Calculated properties

formula & symmetry & case & method & remark & energy of substitution [eV] \\
\hline
Hf3AlN & Cmcm & Se substituting for N, 1 in 6 & GAM & doubtful: it includes the strain energy of another functional's geometry & 3.36 \\